Simulation summary

## the reaction Ir(CH2CHCH2)3* → Ir(CH2CHCH2)2* + CH2CHCH2* on Ir(111)
RPBE//rev-vdW-DF2 results
remark: this method puts whole depositions too far uphill
reaction energy with each species adsorbed separately: -2.20 eV

## beta-Si₃N₄ [P6₃/m], interstitial H diffusion, path: the lowest for long-range travel along one line, charge -1
r2SCAN meta-GGA results
remark: not checked against measurements
minimum eigenvalue of ΔPij = Pij(saddle) − ⟨Pij(ground state)⟩, averaged over orientations, P being the elastic dipole tensor (positive for expansion): -13.8 eV
intermediate principal component of the activation elastic dipole, saddle point minus orientation-averaged ground state (positive if it expands the crystal): -8.0 eV
highest principal value of the activation elastic dipole tensor (saddle point minus orientation-averaged ground state, positive for expansion): 1.0 eV

## HfZrO4 [P-1], Si on Hf's site, an ordered alloy
HSE06 hybrid DFT results
remark: the carriers may be the host's own; a charge may not be stable; the host's gap may be too narrow
E(4+/2+) - E_VBM: 0.59 eV
E_CBM - E(4+/2+): 4.86 eV
E(2+/0) - E_VBM: 1.22 eV
E_CBM - E(2+/0): 4.23 eV

## monoclinic (P21/c) ZrO2 with Ga on 12.5% of the cation sites and Nb on 12.5% of the cation sites, stress-free, one quasi-random Zr24Ga4Nb4O64 cell
r2SCAN+rVV10 results
density ρ: 5.853 g/cc
effective polar-mode frequency: 333 cm⁻¹

## gas-phase dissociative electron attachment e⁻ + VMe4 → VMe3⁻ + CH3
PBE0-D3(BJ)//ωB97X-D3(BJ) results
remark: not checked against measurements
thermodynamic threshold energy at 0 K: 1.13 eV

## gas-phase reaction WCp2H2 + NH3 → WCpH2(NH2) + CpH
CCSD(T)//PBE0-D3(BJ) results
remark: not checked against measurements; the saddle lies below the separated products; the barrier from the reactants' complex may be much higher
Δ‡H (one step, 298 K, from separated reactants): 191.3 kJ/mol

## wet-etch step in which aqueous HF₂⁻ breaks the Si-O bond of the SiO₂ cluster model SiF₃-OSiH₃, 3 further explicit waters, etchant at 1 mol/L, associative path
ωB97M-V/C-PCM//B3LYP-D4 results
remark: this method missed its lab check
Gibbs energy ΔG of the post-reactive complex relative to the reactants at infinite separation (25 °C): -39.0 kJ/mol

## amorphous InGaZnO_x (In/Ga/Zn molar ratio 3/1/2), H atom (neighbours Zn at 1.66 Å (which has 3 O), In at 2.02 Å (4 O); nearest O at 2.58 and 2.76 Å) at an O vacancy holding one H (charge +1; as H on metal; the missing O was bonded to 3 In and 1 Zn; nearest metals Zn at 1.8 Å, In at 2.1 Å, In at 2.5 Å, In at 2.6 Å and Zn at 3.6 Å)
LAK on r2SCAN geometries results
remark: such values missed their lab check, which had only other elements; a learned potential made the glass
C_Q (e²qQ/h) of ²H: 0.059 MHz
asymmetry ηQ of the quadrupole coupling tensor: 0.17

## V_O near the interface of HfO₂/SiO₂ on Si₀.₇₅Ge₀.₂₅(001) pseudomorphically strained to Si, 2.2 Å into the amorphous SiO2 from interface 1, the upper (001) face of Si0.75Ge0.25 against SiO2, at a site bonded to 2 Si
r2SCAN meta-GGA results
remark: one site in one model; shallow levels aren't counted
charge state with the lowest formation energy at every Fermi level in the Si₀.₇₅Ge₀.₂₅ gap: 0.00 e

## reaction Ti(C₆H₆)₂* → Ti(C₆H₆)* + C₆H₆* on Al-terminated γ-TiAl(110)
optB88-vdW//rev-vdW-DF2 results
remark: this method puts whole depositions too far uphill
reaction energy with each species adsorbed separately: -1.52 eV

## amorphous InGaZnO_x (In/Ga/Zn molar ratio 3/1/1), Zn atom (bonded to 4 O at 1.92 to 2.10 Å), defect-free, quenched sample 1
HSE06 on r2SCAN geometries results
remark: such values missed their lab check; a learned potential made the glass
⁶⁷Zn quadrupolar coupling constant C_Q: 29.8 MHz

## dissociation of adsorbed CH₃NH₂ into CH₂NH₂* and H* on Al-terminated RuAl(100)
rev-vdW-DF2 results
C-H bond length in the transition state (breaking bond): 1.47 Å
ν‡ (magnitude of the imaginary frequency, fixed slab): 1337 cm⁻¹
net Bader charge of the adsorbate at the transition state: -0.64 e
ZPE correction to Ea,fwd: -0.18 eV